DFT results

HSE predicts that tetragonal LuScSb in I4/mmm has an average DOS within approximately ±0.2 eV of the Fermi level of 0.728 states/eV per atom. r²SCAN predicts that trigonal Co5Ag3 in P3m1 (spins ferromagnetic) has an average DOS within approximately ±0.2 eV of the Fermi level of 0.666 states/eV per atom, a spin polarisation of the electronic states near the Fermi level of -61.17 % and a maximum local spin moment of 1.989 μ_B. r²SCAN gives V2Ir in Fd-3m (on the lattice of Cr2Ir) an average DOS within approximately ±0.2 eV of the Fermi level of 0.426 states/eV per atom. GGA-PBEsol gives tetragonal LaZnAl2Ge in I4mm an average DOS within approximately ±0.2 eV of the Fermi level of 0.490 states/eV per atom. HSE gives MoAs2 in C2/m an average DOS within approximately ±0.2 eV of the Fermi level of 0.192 states/eV per atom. r2SCAN+D3(BJ) gives monoclinic As2Te5 in C2/m an average DOS within approximately ±0.2 eV of the Fermi level of 0.082 states/eV per atom. DFT-LDA predicts that cubic UNi4In in F-43m has an average DOS within approximately ±0.2 eV of the Fermi level of 1.539 states/eV per atom and a maximum local spin moment of 0.000 μ_B. MS0 predicts that rhombohedral ordered Y2LiIn0.5Ga0.5 in R-3m has an average DOS within approximately ±0.2 eV of the Fermi level of 0.701 states/eV per atom. GGA-PBEsol gives tetragonal Ag5Cu3 in I4mm an average DOS within approximately ±0.2 eV of the Fermi level of 0.253 states/eV per atom, an elastic stiffness constant C11 of 163.0 GPa, an elastic stiffness constant C12 of 116.7 GPa, an elastic stiffness constant C13 of 121.9 GPa, an elastic stiffness constant C33 of 147.4 GPa and an elastic stiffness constant C44 of 62.00 GPa. SCAN gives orthorhombic Zr2Ru3PtSi2Ge in Amm2 (remark: doubtful: the average over energy may be far from the value at the Fermi level itself, and can even change the other way) an average DOS within approximately ±0.2 eV of the Fermi level of 0.534 states/eV per atom. r²SCAN predicts that monoclinic Cr8Al in C2/m (on the lattice of V8Al) has an average DOS within approximately ±0.2 eV of the Fermi level of 0.861 states/eV per atom. r²SCAN gives tetragonal Hf2Ge in I4/mcm (+1% uniaxial strain along [001]) (remark: doubtful) an average DOS within approximately ±0.2 eV of the Fermi level of 0.361 states/eV per atom.